Calculated properties

According to SevenNet-0+D3(BJ) (machine-learned potential), Ga$_{2}$In$_{2}$S$_{3}$Se [#8] (ε$_{biax}$ = +1% in the (100) plane) has a lowest zone-center optical phonon frequency (negative if imaginary) of 32.27 cm^-1.
According to DFT (PBEsol), B$_{4}$NAs$_{3}$ [#38] has a lowest zone-center optical phonon frequency (negative if imaginary) of -206.9 cm^-1.
According to DFT (r2SCAN), AgF$_{2}$H [#194] has a lowest zone-center optical phonon frequency (negative if imaginary) of 17.36 cm^-1, an average high-frequency dielectric constant of 2.299, a direction-averaged n(0) of 1.516 and a birefringence n$_{∥}$ − n$_{⊥}$ relative to the optic axis of 0.031.
At the DFT (PBEsol) level, ordered Hf$_{0.5}$Zr$_{0.5}$Mo$_{2}$ [#216] (keeping the HfZrCo$_{4}$ lattice) shows a lowest zone-center optical phonon frequency (negative if imaginary) of 148.9 cm^-1.
At the hybrid DFT (HSE06) level, BAlAs$_{2}$ [#25] ((001)-plane biaxial strain: +3%, cell clamped out of plane) shows a lowest zone-center optical phonon frequency (negative if imaginary) of 83.83 cm^-1.
At the PET-OMAD-S (machine-learned potential) level, ordered In0.5Ga0.25Al0.25P0.75Sb0.25 [Cm, No. 8] (-2% (001) biaxial strain) shows a lowest zone-center optical phonon frequency (negative if imaginary) of 49.22 cm^-1.
According to rVV10, GeSc$_{4}$STe$_{6}$ [#164] has a lowest zone-center optical phonon frequency (negative if imaginary) of 17.75 cm^-1.
At the DFT (r2SCAN) level, SnCuLaS$_{3}$ [#11] (ε$_{biax}$ = +1% in the (001) plane) (remark: doubtful: it relaxed to a cell whose proportions differ from the given one's by over 8%) shows a lowest zone-center optical phonon frequency (negative if imaginary) of 48.67 cm^-1, an average high-frequency dielectric constant of 7.279 and a direction-averaged n(0) of 2.698.
At the hybrid DFT (HSE06) level, PbAg$_{5}$ [#155] shows a lowest zone-center optical phonon frequency (negative if imaginary) of 51.25 cm^-1.
According to DFT (r2SCAN), D022-Mn3Ga [I4/mmm] (-1% uniaxial strain along [001]) has a lowest zone-center optical phonon frequency (negative if imaginary) of 184.3 cm^-1.
At the MACE-MPA-0 (machine-learned potential) level, Al$_{2}$In$_{2}$PSb$_{3}$ [#160] shows a lowest zone-center optical phonon frequency (negative if imaginary) of 32.16 cm^-1.
According to DFT (PBEsol), Hf3TaC2N2 [Cmmm] has a lowest zone-center optical phonon frequency (negative if imaginary) of 81.10 cm^-1.
As measured, Y2S3 (P21/m) has a refractive index of 2.61 (at 589 nm). At the DFT (r2SCAN) level, Y2S3 [Fddd] shows a lowest zone-center optical phonon frequency (negative if imaginary) of 53.22 cm^-1, an average high-frequency dielectric constant of 5.359 and a direction-averaged n(0) of 2.315.
According to DFT (r2SCAN), Co$_{7}$Mn [#225] has a lowest zone-center optical phonon frequency (negative if imaginary) of 124.3 cm^-1.
According to DFT (r2SCAN), nickel germanide [#198] has a lowest zone-center optical phonon frequency (negative if imaginary) of 80.75 cm^-1.
According to hybrid DFT (HSE06), LuCoIrGe2 (lutetium cobalt iridium germanide) [I-4m2] (+0.75% (001) biaxial strain) has a lowest zone-center optical phonon frequency (negative if imaginary) of 95.00 cm^-1.
At the hybrid DFT (HSE06) level, VTiSi [#129] (uniaxial strain ε = +2% along [100]) shows a lowest zone-center optical phonon frequency (negative if imaginary) of 170.9 cm^-1.
According to DFT (PBEsol), ScInCu$_{2}$Se$_{3}$S [#1] has a lowest zone-center optical phonon frequency (negative if imaginary) of 50.83 cm^-1.
According to HSE03, YGe3 [Cmcm] (+2% uniaxial strain along [010]) has a lowest zone-center optical phonon frequency (negative if imaginary) of 60.57 cm^-1.
According to EAM (force field), Au$_{4}$Pt [#87] (ε$_{biax}$ = +1.5% in the (100) plane) has a lowest zone-center optical phonon frequency (negative if imaginary) of 61.06 cm^-1.
According to MACE-MPA-0+D3(BJ) (machine-learned potential), PS$_{2}$ [#5] has a lowest zone-center optical phonon frequency (negative if imaginary) of 29.52 cm^-1.
According to DFT (PBEsol), NaBiF6 [P312] has a lowest zone-center optical phonon frequency (negative if imaginary) of 66.82 cm^-1.
According to DFT (r2SCAN), PtRbO$_{6}$I [#149] ((11-20)-plane biaxial strain: +1.6%, cell clamped out of plane) has a lowest zone-center optical phonon frequency (negative if imaginary) of 61.45 cm^-1, an average high-frequency dielectric constant of 3.693 and a direction-averaged n(0) of 1.922.
At the DFT (r2SCAN) level, CuPbBi [F-43m] (at 3 GPa) shows a lowest zone-center optical phonon frequency (negative if imaginary) of 68.70 cm^-1.